Computed values

* Ga<sub>2</sub>GeTe in I-42d: r2SCANh theoretical smallest direct band-gap energy E<sub>g</sub>,dir 1.18 eV, crystallographic density D<sub>x</sub> 5.35 g/cm³, energy relative to competing phases -23 meV/atom
* BaMnBiF in P4/nmm: DFT-HSE06 theoretical smallest direct band-gap energy E<sub>g</sub>,dir 1.41 eV